First-principles data

| formula | system | method | remark | polarization switching barrier [meV per 4-atom cell] |
|---|---|---|---|---|
| an SnS-type monolayer of GeSe | at +2% biaxial strain, uniform polarization reversal at fixed lattice | HSE06 on r2SCAN+rVV10 geometries | not checked against measurements; not at this method's own saddle | 411.92 |
| 1L-SnSe in the SnS-type phase | at +4% strain along the zigzag axis with the other axis held, uniform polarization reversal at fixed lattice | r2SCAN+rVV10 | not checked against measurements | 45.36 |
| an SnS-type monolayer of GeS | at +2% strain along the zigzag axis with the other axis held, uniform polarization reversal at fixed lattice | r2SCAN meta-GGA | not checked against measurements | 646.53 |
| single-layer SnS sheet with the SnS-type lattice | biaxial strain: +2%, polarization reversal: uniform, lattice: fixed | DFT (PBEsol) | not checked against measurements | 6.96 |